Simulation summary

Compound, Space group, Theory, Remark, Result, lab value
"NdTe(100) (Fm3̄m) on top of LaS(100) (Fm3̄m), coincidence cell 2", -, r²SCAN+rVV10, -, work of separation 0.789 J/m²; shortest distance across 3.17 Å; contact potential 0.922 eV, -
Ta(110) (Im3̄m) deposited on Sr₂TiO₄(001) (I4/mmm), -, r²SCAN+rVV10 with HSE06 band edges, this method failed a lab check: a barrier's change between two metals on one substrate, electron barrier -0.0920 eV; hole barrier 3.63 eV, -
Im-3m Na(100) on Fm-3m TbAs(100), -, r²SCAN+rVV10, -, work of separation 0.716 J/m²; shortest distance across 2.83 Å; contact potential -1.35 eV, -
P21/m ZrS3(001) on I4/mmm OsAl2(101), -, r²SCAN+rVV10, -, work of separation 1.75 J/m²; shortest distance across 2.23 Å; interface dipole 0.366 eV, -
NaCl-type strontium oxide, -, TASK, -, computed band gap 4.92 eV, band gap = 5.8 eV
Nb₂GaC(0001) (P6₃/mmc) deposited on Sr₃P₂O₈(0001) (R3̄m), -, r²SCAN+rVV10 with HSE06 band edges, this method failed a lab check: a barrier's change between two metals on one substrate, electron barrier 4.49 eV; hole barrier 3.04 eV, -
ZrSeS on PtS2, -, r²SCAN+rVV10, -, binding energy 14.2 meV/Å²; spacing 3.31 Å; interface dipole 0.0141 eV, -
BaSc₂Te₄ (barium scandium telluride), #62, r2SCAN, -, electronic permittivity by r2SCAN 9.30, -
"VN(100) (Fm3̄m) on top of CsS(011) (Immm), coincidence cell 2", -, r²SCAN+rVV10, this method failed a lab check: work of separation, work of separation 0.361 J/m², -
RuAl(100) (Pm3̄m) on top of Cu₂HgGeS₄(110) (I4̄2m), -, r²SCAN+rVV10, this method failed a lab check: work of separation, work of separation 3.29 J/m², -
Au(001)–SnO₂(101) (rutile type) interface, -, r²SCAN+rVV10, this method failed a lab check: a work of adhesion's change between two substrates, work of separation 1.22 J/m²; work of adhesion (at most twice the metal's surface energy) 1.22 J/m²; contact angle 97.3 degrees, -
KSmS₂(101̄4) (R3̄m) on top of Si(100) (Fd3̄m), -, r²SCAN+rVV10, -, shortest distance across 2.23 Å; interface dipole -1.35 eV, -
"Immm RbO(001) on Pnma LaYO3(001), fit 2", -, r²SCAN+rVV10, -, work of separation 0.250 J/m²; shortest distance across 3.00 Å; interface dipole -0.515 eV, -
In(110) (I4/mmm) on top of LaP(100) (Fm3̄m), -, r²SCAN+rVV10, this method failed a lab check: work of separation, work of separation 1.01 J/m², -
Fm-3m NiO(100) on I4/mcm SrS2(112), -, r²SCAN+rVV10, -, work of separation 1.10 J/m²; shortest distance across 2.30 Å; interface dipole 0.435 eV, -
Se(101̄0) (P3₁21) covered by AlGaN₂(010) (Pmc2₁) [wurtzite (10-10)], -, r²SCAN+rVV10 with HSE06 band edges, -, valence offset (film less substrate) -1.76 eV; conduction offset (film less substrate) 1.06 eV, -